Calculated properties

MACE-MPA-0 (machine-learned potential) gives tetragonal nickel zinc germanide (Ni₆ZnGe) in P4/mmm a volume of 11.4 Å³/atom.
DFT (PBEsol) gives trigonal tungsten silicide (W₂Si) in P3̄1m (remark: doubtful: two programs disagree under PBEsol) an extinction coefficient at 589 nm of 2.539.
PET-OMat-S (machine-learned potential) gives Fe substituting for Pd in BaPdAg2In4 in R-3m (1 in 4) a substitution energy of 1.99 eV.
DFT (PBEsol) predicts that tetragonal manganese cobalt gallium carbide (Mn₂Co₄Ga₂C) in I4/mmm has a lowest optical phonon at the zone centre (negative if imaginary) of 101.3 cm⁻¹.
HSE06 hybrid DFT predicts that neutral antimony on the gallium site (SbGa) (site 4 of 7) in rhombohedral Ga₇P₆Sb in R3m (42 atoms per supercell) has a theoretical gap between filled and empty levels of 0.435 eV.
PET-OMat-S (machine-learned potential) predicts that ZrTiSn in I4/mmm has a bulk modulus of 106 GPa.
OFR2 gives CaMnFeSi2 in I-4m2 a density of states within about 0.4 eV of the Fermi level of 0.504 states/eV per atom, a spin polarisation near the Fermi level of -21.31 % and a largest spin moment on one atom of 2.354 μB.
HSE06 hybrid DFT gives a niobium substitutional on tin (NbSn) in stannite Cu₂HgSnSe₄ (sublattice concentration 1/4) (remark: doubtful: the moment doesn't fit the electron count, so bands are partly filled on this k-mesh) a theoretical gap between filled and empty levels of 0.000 eV, a net spin moment of the cell of 0.750 μB and a largest spin moment on one atom of 0.523 μB.